Formula & Space group & Case & Theory & Result \\
\hline
SiC3 & P-4m2 & +1.5% biaxial strain in the (001) plane & Tersoff (force field) & strain energy per atom 51.87 meV atom⁻¹; mean in-plane stress (negative in compression) 43.06 GPa \\
Cu3As & I-43d & -0.75% uniaxial strain along [001] & PET-OMAD-S (machine-learned potential) & strain energy per atom 0.233 meV atom⁻¹; uniaxial stress σ (positive in tension) -0.741 GPa \\
Ga2AlAs3 & Imm2 & +0.75% biaxial strain in the (001) plane & r2SCAN & strain energy per atom 0.965 meV atom⁻¹; mean in-plane stress (negative in compression) 0.898 GPa \\
PtSe2 & - & two-dimensional crystal, -2% biaxial strain in its plane & RPBE & strain energy per atom 9.700 meV atom⁻¹; average in-plane stress (tensile positive) -1.897 N/m \\